LaB6 (Pm-3m); r²SCAN; unit cell dimension a: 4.152 Å; crystal density: 4.726 g/cm³; ⟨dNN⟩: 1.859 Å [measured: a = 4.153 Å (cubic, CsCl type), density 4.715 g/cm³ (calculated from lattice constant, X-ray density)]
GeBi3SbTe7 (P3m1, trigonal), biaxially strained by +2.4% in the (0001) plane; r²SCAN+rVV10; unit cell dimension a: 4.443 Å; cell length c: 23.72 Å; crystal density: 7.021 g/cm³; ⟨dNN⟩: 3.075 Å; distance from tellurium to the closest atom in its first coordination shell: 3.029 Å; maximum distance from Te to its first-shell neighbors: 3.280 Å
Fe2Co3Pt3 (P-4m2, tetragonal), [001] axis strained uniaxially by +1.2%; GGA-PBE; unit cell dimension a: 3.726 Å; cell length c: 7.577 Å; crystal density: 13.79 g/cm³; ⟨dNN⟩: 2.610 Å; distance from cobalt to the closest atom in its first coordination shell: 2.600 Å; maximum distance from Co to its first-shell neighbors: 2.710 Å
In3GaPAs3 (Pmm2), -3% biaxial strain in the (001) plane; GGA-PBEsol; unit cell dimension a: 4.062 Å; b-axis lattice constant: 8.147 Å; cell length c: 6.121 Å; crystal density: 5.493 g/cm³; ⟨dNN⟩: 2.481 Å; distance from indium to the closest atom in its first coordination shell: 2.519 Å
Sr2HfZrO6 (P4/mmm, tetragonal), under 4 GPa; GGA-PBEsol; unit cell dimension a: 4.084 Å; cell length c: 8.170 Å; crystal density: 6.593 g/cm³; ⟨dNN⟩: 2.206 Å; distance from zirconium to the closest atom in its first coordination shell: 2.042 Å; maximum distance from Zr to its first-shell neighbors: 2.055 Å
Nd3Fe3Si8 (Immm, orthorhombic); GGA-PBE; unit cell dimension a: 4.028 Å; b-axis lattice constant: 9.797 Å; cell length c: 11.64 Å
LaTaO4 (P-4m2), at 4.5 GPa; GGA-PBEsol; unit cell dimension a: 3.581 Å; cell length c: 5.615 Å; crystal density: 8.852 g/cm³; ⟨dNN⟩: 2.152 Å; mean distance between the lanthanum site and the 8 closest atoms: 2.427 Å
InGaAl4N6 (Cm, monoclinic), biaxially strained by +1.6% in the (100) plane; GGA-PBEsol; unit cell dimension a: 11.60 Å; b-axis lattice constant: 3.236 Å; cell length c: 7.684 Å; crystal density: 4.499 g/cm³; ⟨dNN⟩: 1.923 Å; distance from indium to the closest atom in its first coordination shell: 2.105 Å
Al2TaNbO8 (Cm, monoclinic), biaxially strained by +1.2% in the (001) plane; GGA-PBEsol; unit cell dimension a: 12.30 Å; b-axis lattice constant: 3.820 Å; cell length c: 6.425 Å; crystal density: 5.271 g/cm³; ⟨dNN⟩: 1.874 Å; distance from tantalum to the closest atom in its first coordination shell: 1.810 Å
GdNi4Sn2 (P4_2/mnm, tetragonal); PBE+U; unit cell dimension a: 7.553 Å; cell length c: 4.076 Å
YInGa4N6 (Cm, monoclinic), biaxially strained by +1.2% in the (010) plane; GGA-PBE; unit cell dimension a: 5.932 Å; b-axis lattice constant: 10.08 Å; cell length c: 5.419 Å; crystal density: 5.806 g/cm³; ⟨dNN⟩: 2.020 Å; distance from yttrium to the closest atom in its first coordination shell: 2.263 Å
zirconium silicate (F-43m, cubic); GGA-PBE (remark: doubtful); unit cell dimension a: 8.293 Å; mean distance between the zirconium site and the 4 closest atoms: 1.956 Å